- Na2KAt3 in P-3m1: PET-MAD-S 1.6 (machine-learned potential) C44 8.30 GPa, ν_VRH 0.309, longitudinal wave speed c_L in a polycrystal 1.948 km s⁻¹, polycrystalline transverse sound velocity 1.024 km s⁻¹, Debye temperature from elastic constants 98.44 K